First-principles data

r²SCAN predicts that RbAsO$_2$ (Pbcm, #57) has an elastic constant C$_{11}$ of 27.2 GPa, an elastic constant C$_{12}$ of 6.9 GPa, an elastic constant C$_{13}$ of 1.4 GPa, an elastic constant C$_{22}$ of 43.5 GPa, an elastic constant C$_{23}$ of 16.7 GPa and an elastic constant C$_{33}$ of 100 GPa.
r²SCAN gives Sc$_4$NSe$_2$S (P2/m, #10) an elastic constant C$_{46}$ of 15.6 GPa.
r²SCAN gives CuCoIrS$_4$ (Imma, #74) an elastic constant C$_{44}$ of 42.8 GPa, an elastic constant C$_{55}$ of 31.2 GPa and an elastic constant C$_{66}$ of 49.4 GPa.
r²SCAN predicts that RaNiIO6 (P312) has an elastic constant C$_{11}$ of 176 GPa, an elastic constant C$_{12}$ of 79.5 GPa, an elastic constant C$_{13}$ of 54.0 GPa, an elastic constant C$_{33}$ of 134 GPa, an elastic constant C$_{44}$ of 35.7 GPa and an elastic constant C$_{15}$ of -16.9 GPa.
r²SCAN predicts that BaCo$_2$N$_2$ (I4/mcm, #140) has an elastic constant C$_{11}$ of 172 GPa, an elastic constant C$_{12}$ of 161 GPa, an elastic constant C$_{13}$ of 36.4 GPa, an elastic constant C$_{33}$ of 94.2 GPa, an elastic constant C$_{44}$ of 17.0 GPa and an elastic constant C$_{66}$ of 127 GPa.
r²SCAN predicts that Sr$_3$Pd$_2$Au$_2$Si$_4$ (Immm, #71) has an elastic constant C$_{11}$ of 148 GPa, an elastic constant C$_{12}$ of 48.6 GPa, an elastic constant C$_{13}$ of 68.8 GPa, an elastic constant C$_{22}$ of 107 GPa, an elastic constant C$_{23}$ of 64.1 GPa and an elastic constant C$_{33}$ of 144 GPa.
r²SCAN predicts that ordered Ta$_{1.8}$Nb$_{0.2}$O$_5$ (I-4, #82) has an elastic constant C$_{16}$ of -55.1 GPa.
r²SCAN predicts that Sc$_8$CoNi$_2$ (C2/m, #12) has an elastic constant C$_{46}$ of 6.5 GPa.
r²SCAN gives V$_5$GaGe$_2$ (I4/mcm, #140) an elastic constant C$_{11}$ of 307 GPa, an elastic constant C$_{12}$ of 73.3 GPa, an elastic constant C$_{13}$ of 55.6 GPa, an elastic constant C$_{33}$ of 281 GPa, an elastic constant C$_{44}$ of 86.9 GPa and an elastic constant C$_{66}$ of 105 GPa.
r²SCAN gives ScPO$_4$·2H$_2$O (P2$_1$/c, #14) an elastic constant C$_{46}$ of -0.7 GPa.
r²SCAN gives LaY3Mg (C2/m) an elastic constant C$_{44}$ of 31.1 GPa, an elastic constant C$_{55}$ of 26.9 GPa, an elastic constant C$_{66}$ of 36.9 GPa, an elastic constant C$_{15}$ of 10.7 GPa, an elastic constant C$_{25}$ of -3.9 GPa and an elastic constant C$_{35}$ of -3.9 GPa.
r²SCAN gives SrMg$_3$Cu$_2$ (P6/mmm, #191) an elastic constant C$_{11}$ of 67.5 GPa, an elastic constant C$_{12}$ of 25.3 GPa, an elastic constant C$_{13}$ of 35.3 GPa, an elastic constant C$_{33}$ of 79.6 GPa and an elastic constant C$_{44}$ of 29.0 GPa.
r²SCAN gives Ca3ZnIn (Cmcm) an elastic constant C$_{44}$ of 27.0 GPa, an elastic constant C$_{55}$ of 11.4 GPa and an elastic constant C$_{66}$ of 25.9 GPa.
r²SCAN predicts that Ti$_2$Ni$_9$Ga (P4/mmm, #123) has an elastic constant C$_{11}$ of 295 GPa, an elastic constant C$_{12}$ of 169 GPa, an elastic constant C$_{13}$ of 170 GPa, an elastic constant C$_{33}$ of 292 GPa, an elastic constant C$_{44}$ of 140 GPa and an elastic constant C$_{66}$ of 137 GPa.
r²SCAN+rVV10 gives triclinic C₈H₂₃AgN₂O₅ (#2) an elastic constant C$_{24}$ of -1.7 GPa, an elastic constant C$_{25}$ of 2.2 GPa, an elastic constant C$_{26}$ of -0.1 GPa, an elastic constant C$_{34}$ of -2.5 GPa, an elastic constant C$_{35}$ of 5.8 GPa and an elastic constant C$_{36}$ of 0.3 GPa.
r²SCAN predicts that Cu3GeSe3S (Cm) has an elastic constant C$_{11}$ of 115 GPa, an elastic constant C$_{12}$ of 42.7 GPa, an elastic constant C$_{13}$ of 65.9 GPa, an elastic constant C$_{22}$ of 120 GPa, an elastic constant C$_{23}$ of 63.0 GPa and an elastic constant C$_{33}$ of 99.6 GPa.